Computed values

| compound | symmetry | method | theoretical least direct gap [eV] |
|---|---|---|---|
| Fe3Ba2O7 | P-421m | HSE06 | 1.17 |